Formula	Space group	Case	Method	Calculated largest spacing between adjacent energy levels near the Fermi level [eV]	Calculated HOMO-LUMO energy gap ΔEHL [eV]
Bi₂O₂Te	I4/mmm	substitutional Se impurity at the O site (SeO), 1 in 10	r2SCAN+D3(BJ)	0.387	0.387